## Ba₄BiAsSb₂O₁₂ (I4/mmm, #139)
PET-MAD-S 1.6 (machine-learned potential) results
cell volume per atom: 15 Å^3/atom